With PBEsol, we obtain for TiSiC<sub>2</sub> (#156) (remark: without LO-TO splitting) an ω<sub>max</sub>(Γ) of 722 cm⁻¹.
Calculations on GaIn<sub>4</sub>Sb<sub>5</sub> (#44) with PBEsol (remark: without LO-TO splitting) yield an ω<sub>max</sub>(Γ) of 201 cm⁻¹.
With PBEsol, we obtain for Ta<sub>3</sub>NaRb<sub>2</sub>O<sub>9</sub> (#164) (lattice fixed to that of K<sub>2</sub>NaTa<sub>3</sub>O<sub>9</sub>) (remark: without LO-TO splitting) an ω<sub>max</sub>(Γ) of 913 cm⁻¹.
Calculations on Al<sub>2</sub>GaIn<sub>2</sub>N<sub>5</sub> (#160) with r²SCAN (remark: without LO-TO splitting) yield an ω<sub>max</sub>(Γ) of 836 cm⁻¹.
Calculations on Ru<sub>3</sub>Zr<sub>5</sub> (#123) (uniaxial [110] strain of -2.25%, laterally clamped) with HSE06 (remark: without LO-TO splitting) yield an ω<sub>max</sub>(Γ) of 268 cm⁻¹.
Calculations on AgF (#194) with PET-OMAD-S (machine-learned potential) (remark: without LO-TO splitting) yield an ω<sub>max</sub>(Γ) of 332 cm⁻¹.
With HSE06, we obtain for Pb2HgZnTe4 (Pmm2) (remark: without LO-TO splitting) an ω<sub>max</sub>(Γ) of 148 cm⁻¹.
Calculations on VWRhPt (Pmmm) (+3% shear strain between [100] and [001]) with HSEsol (remark: without LO-TO splitting) yield an ω<sub>max</sub>(Γ) of 260 cm⁻¹.
Calculations on GaBrI<sub>2</sub> (#12) (at p = 1.5 GPa) with HSE06+D3 (remark: without LO-TO splitting) yield an ω<sub>max</sub>(Γ) of 287 cm⁻¹.
With PBEsol, we obtain for spinel GeSi<sub>2</sub>N<sub>4</sub> (at p = 5 GPa) (remark: without LO-TO splitting) an ω<sub>max</sub>(Γ) of 951 cm⁻¹.
With PET-OMat-S (machine-learned potential), we obtain for Pd<sub>2</sub>SrP<sub>4</sub> (#139) (remark: without LO-TO splitting) an ω<sub>max</sub>(Γ) of 469 cm⁻¹.
Calculations on CuV2Te4 (C2/m) with MACE-MPA-0 (machine-learned potential) (remark: without LO-TO splitting) yield an ω<sub>max</sub>(Γ) of 206 cm⁻¹.